DFT results

Within r2SCAN, an O atom (bonded to 3 Ga; 2.30 Å from the defect) at an O vacancy holding one H (charge -1; as H on metal; the missing O was bonded to 3 Ga; nearest metals Ga at 1.8 Å, Ga at 1.9 Å, Ga at 2.4 Å, Ga at 3.3 Å and Ga at 3.6 Å) in amorphous Ga2O3 (remark: not checked against measurements; a learned potential made the glass; metals trap two of the electrons, and in HSE06 such forms are almost never as stable as charge +1; without the cell's charged background, about 0.2 eV higher per unit of positive charge; with the core hole its sign may differ) is found to have an O 1s BE shift (initial state only) vs. mean O BE of the defect-free film of 0.67 eV and an initial-state O 1s core-level binding energy shift relative to the same atom in the defect-free structure of 0.82 eV. An O atom (bonded to 2 Ga and 1 Zn; 3.32 Å from the defect) at an O vacancy (charge +2; the missing O was bonded to 2 In and 1 Zn; nearest metals In at 2.0 Å, In at 2.1 Å, Zn at 2.3 Å, Ga at 3.1 Å and Zn at 3.2 Å) in amorphous InGaZnO4 of low density (5.24 g/cm³) was studied in r2SCAN (remark: not checked against measurements; a learned potential made the glass; includes a lasting rearrangement of the glass; without the cell's charged background, about 0.2 eV higher per unit of positive charge; with the core hole its sign may differ), where its O 1s BE shift (initial state only) vs. mean O BE of the defect-free film equals 0.26 eV and its initial-state O 1s core-level binding energy shift relative to the same atom in the defect-free structure equals 0.24 eV.